Calculated properties

[r²SCAN] Mg4PdAg2Sn (R-3m), neutral Sn-on-Mg antisite (14-fold site), 32-atom cell: electronic density of states near the Fermi level (within about 0.4 eV) = 0.271 states/eV per atom